First-principles data

monoclinic DyHfF₇ (P2₁) by r2SCAN → incompressibility 56 GPa